{"formula": "monoclinic hafnium dioxide", "sg": "P2₁/c, #14", "case": "nitrogen–silicon complex (N_{O}–Si_{Hf}), charge 0, spin 1/2, on the O site with 4 Hf at a mean 2.20 Å, about C1 symmetry, nucleus: Hf with 6 O at 2.03 to 2.23 Å and 1 N at 2.44 Å, 2.44 Å from the atom with the most spin", "xc": "r2SCAN on HSE06 geometries", "remark": "this charge is never the stable one; the isotropic part lacks core polarization", "¹⁷⁷Hf Fermi contact hyperfine interaction [MHz]": -1.50, "axial part (A∥ − A_iso)/2 of the ¹⁷⁷Hf hyperfine tensor [MHz]": 2.69}